compound; system; theory; remark; result
a rearranged form of bare monoclinic ZrO2(001), after adsorbing 2.8 HBr per nm²; 1.07 nm² cell; HSE06//r2SCAN+rVV10; a rebuilt layer, which a real surface needn't reach; surface-modification-induced change in vacuum level relative to the electrostatic potential at the slab center 0.10 eV
cyclo[CH2CH2CH2CH2CH2CH2] adsorbed on Mo/Si-terminated tetragonal MoSi2(110); -; detailed balance with unit sticking on optB88-vdW//rev-vdW-DF2; the same calculation in rev-vdW-DF2 missed its lab check on binding energies; "base-10 logarithm of the desorption rate constant in s⁻¹ at 200 °C 8.1; base-10 logarithm of the desorption rate constant in s⁻¹ at 300 °C 9.3; base-10 logarithm of the desorption rate constant in s⁻¹ at 400 °C 10.2"